Calculated properties

| Formula | Symmetry | Method | Stiffness coefficient c44 [GPa] | Stiffness coefficient c55 [GPa] | Stiffness coefficient c66 [GPa] | Stiffness coefficient c14 [GPa] | Stiffness coefficient c15 [GPa] | Stiffness coefficient c16 [GPa] |
|---|---|---|---|---|---|---|---|---|
| triclinic ZnIn2SeS3 | P1 | r2SCAN+rVV10 | 29.8 | 29.6 | 34.5 | 0.3 | -2.4 | 3.2 |